DFT results

r²SCAN predicts that the (01-13) face of Y2MgCS2 (space group P-3m1) has a surface energy of 0.9 J/m². r²SCAN+rVV10 predicts that the (100) face of Be2ClF7 (space group Cc) (remark: may be polar) has a surface energy of 1.0 J/m². r²SCAN+D4 predicts that the (01-1) surface of (BF3)(CF4)2(SeF4) (space group P1) has a surface energy of 0.1 J/m². r²SCAN+rVV10 gives the (111) face of PbBiTeI3 (space group P-4m2) a surface energy of 0.2 J/m². r²SCAN predicts that the (013) face of RuOsIr4Zn2Ga4Ge4 (space group Pnn2) (remark: may be polar) has a surface energy of 1.6 J/m². r²SCAN predicts that the (10-11) face of Zr3BSe2 (space group P63/mmc) has a surface energy of 1.7 J/m². r²SCAN+U gives the (10-10) face of LiMnAlF6 (space group P321) a surface energy of 0.8 J/m². r²SCAN gives the (110) face of Cu2BeGeS4 (space group I-42m) (remark: may be polar) a surface energy of 0.6 J/m². r²SCAN+rVV10 gives the (20-21) face of Pt2InAs (space group P-6m2) a surface energy of 1.3 J/m². r²SCAN+rVV10 gives the (101) face of Ag2Hg2CdTe4 (space group I-42m) a surface energy of 0.3 J/m². r²SCAN gives the (010) face of Cs2LiTaO4 (space group Cmc21) a surface energy of 0.2 J/m². r²SCAN predicts that the (01-12) surface of Sr2MgTeO6 (space group R-3) has a surface energy of 1.4 J/m². r²SCAN+rVV10 predicts that the (0001) surface of LiGa3SnP4 (space group P3m1) (remark: may be polar) has a surface energy of 0.6 J/m². r²SCAN+rVV10 gives the (11-20) face of LiTaI6 (space group R-3) a surface energy of 0.2 J/m². r²SCAN predicts that the (31-3) face of Nb19Ge5 (space group P2/m) has a surface energy of 2.2 J/m². r²SCAN gives the (001) face of AgGeAsSe3 (space group Cc) (remark: may be polar) a surface energy of 0.2 J/m². r²SCAN predicts that the (110) face of NaCd2InS4 (space group I-42m) has a surface energy of 0.5 J/m². r²SCAN gives the (210) surface of Co2NiB (space group Pnma) a surface energy of 2.7 J/m². GGA-PBEsol gives the (11-20) face of ZnTiN2 (zinc titanium nitride) (space group P3m1) a surface energy of 1.5 J/m². r²SCAN+rVV10 gives the (10-11) surface of PtSnSe (space group R3) a surface energy of 1.1 J/m². r²SCAN predicts that the (111) face of Li2Cd3SiTe6 (space group P1) has a surface energy of 0.2 J/m². r²SCAN predicts that the (331) face of Ta8MoGa2Ge (space group Cccm) has a surface energy of 2.1 J/m². GGA-PBEsol predicts that the (11-1) face of MgZr4N6 (space group C2/m) has a surface energy of 1.4 J/m². r²SCAN predicts that the (211) surface of YNbB4 (space group Pbam) has a surface energy of 2.2 J/m². r²SCAN gives the (11-23) face of Zr7NbMo (space group R3) a surface energy of 1.8 J/m². r²SCAN+rVV10 gives the (111) face of TaAs2 (tantalum diarsenide) (space group C2/m) a surface energy of 1.6 J/m². r²SCAN+rVV10 predicts that the (10-12) face of NF3 (nitrogen(III) fluoride) (space group P63mc) has a surface energy of 0.1 J/m². r²SCAN+rVV10 gives the (021) face of SOF2 (thionyl difluoride) (space group Pca21) a surface energy of 0.2 J/m². r²SCAN predicts that the (100) face of trirutile-type magnesium bismuthate has a surface energy of 1.1 J/m². r²SCAN+rVV10 gives the (110) face of Ag2CuAsSe4 (space group I-4) a surface energy of 0.5 J/m². r²SCAN predicts that the (102) face of orthorhombic dicalcium silicide (space group Pnma) has a surface energy of 0.8 J/m². r²SCAN predicts that the (11-20) face of Fe3Co2Ir3 (space group R-3m) has a surface energy of 2.4 J/m².